Calculated properties

| formula | method | remark | log10 of the forward rate constant in s⁻¹ (200 °C) | log10 of the forward rate constant in s⁻¹ (300 °C) | log10 of the forward rate constant in s⁻¹ (400 °C) | log10 of the backward rate constant in s⁻¹ (300 °C, per site at unit coverages) |
|---|---|---|---|---|---|---|
| the reaction SiH2OC(CH3)(CHC(CH3)(O))* → SiHOC(CH3)(CHC(CH3)(O))* + H* on Ir(100) | harmonic transition-state theory on rev-vdW-DF2 | this method missed its lab check on barriers; the saddle is mainly another motion than the bond's breaking | 10.9 | 11.3 | 11.6 | 0.6 |